1. Ge1 Rb1 Se4 Sm1 (P2_12_12_1): r2SCAN+rVV10 energy of formation -1.3 eV/atom
2. In1 Te2 Y1 (Pmmn): r2SCAN+rVV10 energy of formation -1.1 eV/atom
3. Bi2 Ge1 Pt3 (Cmcm): r2SCAN energy of formation -0.3 eV/atom
4. Ce1 K3 Np2 S6 (C2/m): r2SCAN+rVV10 energy of formation -2.0 eV/atom
5. Cl6 Na1 Os1 Rb1 (C2): r2SCAN+rVV10 energy of formation -1.4 eV/atom
6. VCrAs4 (Cm): r2SCAN energy of formation -0.3 eV/atom
7. Au1 Nb2 Rh1 (P4/mmm): r2SCAN energy of formation -0.3 eV/atom
8. Pt3 W1 (Pmmn): r2SCAN energy of formation -0.3 eV/atom
9. Au1 Ga1 Mn1 (P-6m2): r2SCAN energy of formation -0.2 eV/atom
10. S8 Sc3 Y4 (C2/m): r2SCAN energy of formation -2.2 eV/atom
11. F6 Ni1 Tc1 Tl1 (Imma): r2SCAN+U energy of formation -2.2 eV/atom
12. Ir2 Si2 Sr1 (P4/nmm): r2SCAN energy of formation -0.9 eV/atom
13. In2 P1 Pt8 (P4/mmm): r2SCAN energy of formation -0.5 eV/atom
14. Sr2InGe (Amm2): r2SCAN energy of formation -0.7 eV/atom
15. Bi5 Li1 Na4 (P4/mmm): r2SCAN+rVV10 energy of formation -0.4 eV/atom
16. BaRhBi2 (Cmcm): r2SCAN+rVV10 energy of formation -0.7 eV/atom
17. Li3Pa3VSe8 (R-3m): r2SCAN energy of formation -1.5 eV/atom
18. Bi3 Rh1 (Pnma): r2SCAN+rVV10 energy of formation -0.1 eV/atom
19. Ag1 Te3 Y4 (Cmmm): r2SCAN+rVV10 energy of formation -1.2 eV/atom
20. CdMnO3 (R-3): r2SCAN+U energy of formation -1.7 eV/atom
21. Ag3 Ba1 In2 (P6/mmm): r2SCAN energy of formation -0.2 eV/atom
22. Eu1 O8 P2 Sr2 (R-3m): r2SCAN energy of formation -3.1 eV/atom
23. Pt2 Rh1 Zn6 (C2/m): r2SCAN energy of formation -0.4 eV/atom
24. Y2NiPtSi4 (Amm2): r2SCAN energy of formation -0.9 eV/atom